| crystal | system | functional | remark | common logarithm of the rate coefficient for the reverse process (per second) at 250 °C |
|---|---|---|---|---|
| bare TiN(100) | reaction Ru(cymene)(chd) → Ru(cymene)* + chd* (Ru(cymene)(chd) = (1,3-cyclohexadiene)(p-cymene)ruthenium) at a full inhibitor layer of bis(dimethylamino)dimethylsilane (bound by SiMe2(NMe2)2 → SiC4H12N* + C2H6N*; 1.1 per nm²), 1.78 nm² cell, gas at 10 Pa | transition-state theory on optB88-vdW//r2SCAN+rVV10 | not checked against measurements; a spectator ligand has slipped on or left its metal; an unconfirmed saddle; other bonds change too; with estimated vibrations | -1.2 |